With Meep, on r2SCAN with the gap of HSE06, we obtain for Sc<sub>3</sub>PtAu<sub>2</sub>Si<sub>2</sub>Sb in Imm2 (gap: HSE06, wavelength: 365, period: 100, width: 30, height: 170) a wire-grid extinction ratio (ER) at λ = 365 nm of 45.6 dB and a transmittance of the wire-grid polariser at a wavelength of 365 nm of 60 %. Calculations on Bi<sub>2</sub>PoO<sub>2</sub> in I4/mmm with Meep, on r2SCAN yield a wire-grid extinction ratio (ER) at λ = 365 nm of 37.1 dB and a transmittance of the wire-grid polariser at a wavelength of 365 nm of 63 %. Calculations on Zr<sub>2</sub>CoNiGeSb in R3m with Meep, on r2SCAN with the gap of HSE06 yield a wire-grid extinction ratio (ER) at λ = 365 nm of 52.4 dB and a transmittance of the wire-grid polariser at a wavelength of 365 nm of 55 %. With Meep, on r2SCAN+U with the gap of HSE06, we obtain for CaCoRh2O5 in Cmcm a wire-grid extinction ratio (ER) at λ = 365 nm of 4.4 dB and a transmittance of the wire-grid polariser at a wavelength of 365 nm of 89 %. Calculations on FeV<sub>2</sub>S<sub>4</sub> in C2/m with Meep, on r2SCAN yield a wire-grid extinction ratio (ER) at λ = 365 nm of 24.7 dB and a transmittance of the wire-grid polariser at a wavelength of 365 nm of 67 %. Calculations on ZnSiBi<sub>2</sub> in I-42d with Meep, on r2SCAN+rVV10 yield a wire-grid extinction ratio (ER) at λ = 365 nm of 42.0 dB and a transmittance of the wire-grid polariser at a wavelength of 365 nm of 62 %. Calculations on NaLi3Ag2BiSb in P-4m2 with Meep, on r2SCAN yield a wire-grid extinction ratio (ER) at λ = 365 nm of 42.1 dB and a transmittance of the wire-grid polariser at a wavelength of 365 nm of 63 %. Calculations on Rh<sub>2</sub>WO<sub>6</sub> in P4<sub>2</sub>/mnm with Meep, on r2SCAN+U with the gap of HSE06 yield a wire-grid extinction ratio (ER) at λ = 365 nm of 30.3 dB and a transmittance of the wire-grid polariser at a wavelength of 365 nm of 65 %.